Sb6Te5Se in P3m1; SevenNet-l3i5 (machine-learned potential) (remark: doubtful: it includes the strain energy of another functional's geometry); ΔE_f -0.12 eV atom⁻¹
K2NaSb in P63mc; r²SCAN; ρ 2.377 g/cm3; mean nearest-neighbour distance 3.301 angstrom; lattice parameter a 5.976 angstrom; lattice constant c 10.07 angstrom; average bond length from Na to its 9 closest atoms 3.697 angstrom; average bond length from K to its 9 closest atoms 3.734 angstrom
InAlAsSb in Pm; PET-OMat-S+D3(BJ) (machine-learned potential); Hill-averaged shear modulus G_H 25.65 GPa; VRH Young's modulus 66.30 GPa; Poisson's ratio (Voigt–Reuss–Hill average) 0.292; empirically estimated Vickers hardness 3.873 GPa; polycrystalline longitudinal elastic wave velocity v_l 4.220 km/s; speed of sound (shear waves, polycrystal) 2.286 km/s
Co2NiAl in I4/mmm; EAM (force field); mean atomic volume 12.3 Å3/atom